Calculated properties

Crystal  Case  Functional  Remark  Initial-state chemical shift of the Zn 1s binding energy from its mean in the defect-free film [eV]  Initial-state Zn 1s core-level binding energy shift relative to the same atom in the defect-free structure [eV]
amorphous oxide of Ga and Zn in the atomic ratio 1:5  Zn atom (bonded to 4 O; to 3 O without the defect; 3.49 Å from the defect) at an O vacancy (charge 0; the missing O was bonded to 2 Ga and 1 Zn; nearest metals Ga at 1.6 Å, Ga at 1.8 Å, Zn at 2.5 Å, Zn at 3.0 Å and Zn at 3.4 Å)  r2SCAN meta-GGA  not checked against measurements; a learned potential made the glass; with the core hole its sign may differ  0.72  0.04
amorphous oxide of In and Zn in the atomic ratio 1:5  Zn atom (bonded to 4 O; 3.38 Å from the defect) at an O vacancy with one H 2.6 Å away (charge +1; as H on metal; the missing O was bonded to 1 In and 3 Zn; the metals nearest to the vacant site are Zn at 2.4 Å, Zn at 2.6 Å, Zn at 2.7 Å, In at 2.9 Å and Zn at 3.1 Å)  r2SCAN meta-GGA  not checked against measurements; a learned potential made the glass; includes a lasting rearrangement of the glass; without the cell's charged background, about 0.2 eV higher per unit of positive charge; with the core hole its sign may differ  0.01  0.17
amorphous mixed oxide of indium, gallium and zinc in the atomic proportions 1:2:1  Zn atom (bonded to 5 O; to 6 O without the defect; 2.65 Å from the defect) at an O vacancy (charge 0; the missing O was bonded to 2 Ga and 1 Zn; nearest metals Ga at 1.6 Å, Ga at 1.9 Å, Zn at 2.6 Å, Ga at 3.0 Å and Ga at 3.1 Å)  r2SCAN meta-GGA  not checked against measurements; a learned potential made the glass; with the core hole its sign may differ  0.14  0.13
amorphous oxide of In and Zn in the atomic ratio 1:3  Zn atom (neighbours O at 1.97, 1.99 and 2.03 Å; H at 1.59 Å; nearest metal Zn at 2.75 Å; 1.59 Å from the defect) at an O vacancy with one H 3.9 Å away (charge -1; as H on metal; the missing O was bonded to 1 In and 3 Zn; the metals nearest to the vacant site are Zn at 1.5 Å, Zn at 1.7 Å, Zn at 1.8 Å, Zn at 2.6 Å and Zn at 2.9 Å)  r2SCAN meta-GGA  not checked against measurements; a learned potential made the glass; metals trap two of the electrons, and in HSE06 such forms are almost never as stable as charge +1; without the cell's charged background, about 0.2 eV higher per unit of positive charge; with the core hole its sign may differ  0.19  0.33
amorphous mixed oxide of indium, gallium and zinc in the atomic proportions 2:1:3  Zn atom (bonded to 5 O; 2.41 Å from the defect) at interstitial H (charge -1; as a hydroxyl; nearest metals Zn at 2.4 Å, Ga at 2.4 Å, In at 2.6 Å, In at 2.8 Å and Zn at 3.0 Å)  r2SCAN meta-GGA  not checked against measurements; a learned potential made the glass; metals trap two of the electrons, and in HSE06 such forms are almost never as stable as charge +1; without the cell's charged background, about 0.2 eV higher per unit of positive charge; with the core hole its sign may differ  -0.09  -0.23
amorphous oxide of Ga and Zn in the atomic ratio 1:2  Zn atom (bonded to 4 O; to 5 O without the defect; 3.68 Å from the defect) at interstitial H (charge +1; as a hydroxyl; nearest metals Zn at 2.3 Å, Zn at 2.5 Å, Ga at 2.6 Å, Zn at 2.8 Å and Zn at 2.9 Å)  r2SCAN meta-GGA  not checked against measurements; a learned potential made the glass; without the cell's charged background, about 0.2 eV higher per unit of positive charge; with the core hole its sign may differ  -0.38  0.10
amorphous mixed oxide of indium, gallium and zinc in the atomic proportions 5:1:6  Zn atom (bonded to 5 O; 3.99 Å from the defect) at an O vacancy (charge +2; the missing O was bonded to 4 Zn; nearest metals Zn at 2.0 Å, Zn at 2.1 Å, Zn at 2.1 Å, Zn at 2.3 Å and Ga at 3.3 Å)  r2SCAN meta-GGA  not checked against measurements; a learned potential made the glass; without the cell's charged background, about 0.2 eV higher per unit of positive charge; with the core hole its sign may differ  -0.41  -0.14
amorphous oxide of Ga and Zn in the atomic ratio 1:1  Zn atom (bonded to 4 O; 3.92 Å from the defect) at an O vacancy (charge 0; the missing O was bonded to 2 Ga and 1 Zn; nearest metals Ga at 1.7 Å, Zn at 1.9 Å, Ga at 2.9 Å, Ga at 3.0 Å and Ga at 3.6 Å)  r2SCAN meta-GGA  not checked against measurements; a learned potential made the glass; includes a lasting rearrangement of the glass; with the core hole its sign may differ  0.12  0.35
amorphous oxide of In and Zn in the atomic ratio 1:1  Zn atom (bonded to 5 O; to 4 O without the defect; 3.57 Å from the defect) at an O vacancy with one H 2.0 Å away (charge -1; as H on metal; the missing O was bonded to 3 In and 1 Zn; the metals nearest to the vacant site are Zn at 1.5 Å, In at 2.0 Å, In at 2.3 Å, In at 2.8 Å and In at 3.0 Å)  r2SCAN meta-GGA  not checked against measurements; a learned potential made the glass; it may ionize in a larger cell; metals trap two of the electrons, and in HSE06 such forms are almost never as stable as charge +1; without the cell's charged background, about 0.2 eV higher per unit of positive charge; with the core hole its sign may differ  -0.06  -0.02
amorphous InGaZnO4 quenched at 3 K/ps  Zn atom (bonded to 4 O; 3.16 Å from the defect) at an O vacancy with one H 4.4 Å away (charge +1; as H on metal; the missing O was bonded to 2 Ga and 1 Zn; the metals nearest to the vacant site are Ga at 1.8 Å, Ga at 2.0 Å, Zn at 2.7 Å, Zn at 2.9 Å and Zn at 3.2 Å)  r2SCAN meta-GGA  not checked against measurements; a learned potential made the glass; without the cell's charged background, about 0.2 eV higher per unit of positive charge; with the core hole its sign may differ  0.01  0.02
amorphous mixed oxide of indium, gallium and zinc in the atomic proportions 1:1:2  Zn atom (bonded to 3 O; to 4 O without the defect; 1.72 Å from the defect) (the lower in shift of 2 such) at an O vacancy (charge 0; the missing O was bonded to 1 Ga and 3 Zn; nearest metals Ga at 1.4 Å, Zn at 1.7 Å, Zn at 1.7 Å, Zn at 2.3 Å and Zn at 3.3 Å)  r2SCAN meta-GGA  not checked against measurements; a learned potential made the glass; with the core hole its sign may differ  0.67  0.82
amorphous mixed oxide of indium, gallium and zinc in the atomic proportions 1:3:2  Zn atom (bonded to 4 O; 3.76 Å from the defect) at interstitial H (charge -1; as H on metal; nearest metals Zn at 1.8 Å, In at 2.0 Å, Zn at 2.0 Å, Ga at 3.1 Å and Zn at 3.6 Å)  r2SCAN meta-GGA  not checked against measurements; a learned potential made the glass; usually not the lowest form at this charge; includes a lasting rearrangement of the glass; without the cell's charged background, about 0.2 eV higher per unit of positive charge; with the core hole its sign may differ  0.19  0.05
amorphous mixed oxide of indium, gallium and zinc in the atomic proportions 1:3:6  Zn atom (bonded to 4 O; 3.41 Å from the defect) at an O vacancy with one H 2.9 Å away (charge -1; as H on metal; the missing O was bonded to 1 Ga and 2 Zn; the metals nearest to the vacant site are Ga at 1.5 Å, Zn at 1.7 Å, Zn at 1.8 Å, Zn at 2.7 Å and Ga at 3.3 Å)  r2SCAN meta-GGA  not checked against measurements; a learned potential made the glass; metals trap two of the electrons, and in HSE06 such forms are almost never as stable as charge +1; without the cell's charged background, about 0.2 eV higher per unit of positive charge; with the core hole its sign may differ  0.60  0.14